DFT results

formula & system & method & remark & electron affinity [eV] \\
\hline
SnGeO2 & sheet & PBE & - & 2.49 \\
PbAsSe & two-dimensional (2D) nanosheet & PBEsol & - & 4.90 \\
TiO2 & two-dimensional (2D) nanosheet & PBE & doubtful & 4.35 \\
ZrSe2 & two-dimensional (2D) nanosheet & LDA & - & 5.37 \\
WSe2 & two-dimensional (2D) nanosheet, on the lattice of WS2 & HSE06 & - & 3.34 \\
HfPtS4 & two-dimensional (2D) nanosheet, +1% biaxial strain in its plane & HSE03 & - & 4.97 \\
HfO2 & two-dimensional (2D) nanosheet & HSE06 & - & 2.39 \\
Hf2SnS6 & two-dimensional (2D) nanosheet & HSE06 & - & 5.23 \\
ScInSe2Te & two-dimensional (2D) nanosheet & HSE06+D3(BJ) & doubtful & 4.47 \\
HfSeTe & sheet & r2SCAN & - & 4.72 \\
PbSnO2 & two-dimensional (2D) nanosheet & PBEsol & - & 1.98 \\
SnScSbTe4 & two-dimensional (2D) nanosheet & r2SCAN & doubtful & 3.89 \\
BiInSTe2 & two-dimensional (2D) nanosheet & PBE & doubtful & 4.45 \\
InBr & two-dimensional (2D) nanosheet & HSE06 & - & 2.38 \\
InTe & two-dimensional (2D) nanosheet & PBE & - & 4.05 \\
Sn2GeSe6 & two-dimensional (2D) nanosheet & TPSS & - & 5.40 \\
VAsBr & sheet & PBE & doubtful & 3.96 \\
TiCl3 & sheet & HSE06 & - & 4.34 \\
MoSe2 & two-dimensional (2D) nanosheet, +0.5% biaxial strain in its plane & PBEsol & - & 3.87 \\
SbOBr & two-dimensional (2D) nanosheet & PBEsol & - & 4.95 \\
MnBi2Te4 & sheet & PBEsol & - & 4.16 \\
Sn2BiNbO6 & two-dimensional (2D) nanosheet, +1.6% biaxial strain in its plane & HSE06 & - & 2.40 \\
WTe2 & two-dimensional (2D) nanosheet & PBEsol & - & 3.55 \\
MoSTe & two-dimensional (2D) nanosheet & rSCAN & doubtful & 4.30 \\